As2SeSBr2 (space group Pm) | DFT-LDA | mixing energy relative to AsSeBr and AsSBr in the P21/m structure 1.712 meV per atom | highest Γ-point phonon frequency of the simulation cell 315.6 cm⁻¹